CsRb2TaS2Se2 (Fmm2); LAK; hole conductivity effective mass (directional harmonic mean) 1.630 m0